Simulation summary

gaseous ReOCl, name: chlorooxorhenium / B2GP-PLYP-D3(BJ)//ωB97X-D3(BJ) (remark: the singlet is spin-contaminated, so the true gap is probably about twice this) / E(singlet) − E(triplet) 0.36 eV
Ge:B (Fd-3m, 3.12 at.% substitutional, N_B = 1.4×10²¹ cm⁻³), neutral dopants on a regular lattice, r2SCAN cell of the dopant-free crystal / r2SCAN meta-GGA / mean lattice strain Δa/a on cell relaxation -0.983 % / doping-induced linear strain coefficient β (ε = βN) -7.19 Å³
dissociative electron attachment to gas-phase VH producing V⁻ and H / CCSD(T)//ωB97X-D3(BJ) (remark: not checked against measurements) / thermochemical reaction threshold ΔE(0 K) 1.98 eV
the gas-phase dissociation MgCpBr → MgCp + Br / CCSD(T)//ωB97X-D3(BJ) (remark: not checked against measurements) / bond cleavage energy at 0 K 4.26 eV
hydrogen-terminated silicon (111) with one Si-H bond per top-layer atom, etch step (*Si)3Si(OH) + H2O(g) → (*Si)2Si(OH)2 + *SiH (H2O breaking the Si-Si back bond), cell area 1.15 nm² / transition-state theory on HSE06-D3(BJ)//r2SCAN+rVV10 with a CCSD(T) cluster correction (remark: r2SCAN+rVV10 missed its lab check on barriers) / log10 of the forward rate per vacant site (s⁻¹) from the gas at a reactant partial pressure of 1 Torr and 25 °C -27.4 / log10 of the forward rate per vacant site (s⁻¹) from the gas at a reactant partial pressure of 1 Torr and 250 °C -14.8 / log10 of the forward rate per vacant site (s⁻¹) from the gas at a reactant partial pressure of 1 Torr and 600 °C -8.0 / common logarithm of the rate coefficient in s⁻¹ for crossing the barrier from the adsorbed state at 25 °C -23.1 / common logarithm of the rate coefficient in s⁻¹ for crossing the barrier from the adsorbed state at 250 °C -8.2 / common logarithm of the rate coefficient in s⁻¹ for crossing the barrier from the adsorbed state at 600 °C -0.3
GeO$_2$(110) (rutile, fluorinated, terminal F: 5.6 nm⁻², bridging F: 5.6 nm⁻²), etch step *GeF + *O + HF(g) + H2O(g) → *GeF-F + *O-H + H2O(g) (HF splitting its H-F bond over GeF and O, with H2O as the proton's relay), 1.07 nm² supercell / r2SCAN+rVV10 (remark: not checked against measurements; a higher saddle may lie on the way; other bonds change too; sensitive to the slab's thickness) / barrier height measured from the adsorbed state 1.75 eV / transition state energy with respect to the separated reactants 0.81 eV / backward barrier from an intermediate 0.04 eV / overall activation barrier including product desorption (maximum energy increase from any state to a subsequent one) 1.99 eV
indium gallium zinc oxide InGaZnO$_4$ in No. 10, aluminum–magnesium defect pair (AlZn–MgZn), Ga and Zn ordered in rows, charge +1, atom: Al with 5 O at 1.79 to 2.23 Å, part of the defect / HSE06 ΔSCF on r2SCAN geometries (remark: such values missed their lab check, which had only other elements) / Al 2p core-level shift with respect to Al_Ga in the 0 charge state 0.60 eV
amorphous Ta$_2$O$_5$ with 4.7×10¹⁴ OH/cm², reaction [C4H9O3P]H* + Hf(NMe2)4 → [C4H9O3P]Hf(NMe2)3* + HNMe2 (Hf(NMe2)4 = tetrakis(dimethylamido)hafnium) at a full inhibitor layer of butylphosphonic acid (bound by BuPO3H2 + OH* → PC4H10O3* + H2O; 4.7 per nm²), less one molecule per cell,, lateral cell area 1.27 nm², under 10 Pa of gas / transition-state theory on rev-vdW-DF2//r2SCAN+rVV10 (remark: not checked against measurements; one patch of a glass that a learned potential made; the reference layer relaxed to a lower form; the slab has a lower form; with estimated vibrations) / log10(net TOF / s⁻¹) at 150 °C, without competing reactions 3.4 / log10(net TOF / s⁻¹) at 250 °C, without competing reactions 2.0 / log10(net TOF / s⁻¹) at 350 °C, without competing reactions 0.9